First-principles data

| Crystal | Space group | System | Theory | Small-strain longitudinal modulus [GPa] |
|---|---|---|---|---|
| GaSb | F-43m | in uniaxial strain normal to (111), lateral lattice held | DFT (r2SCAN) | 111 |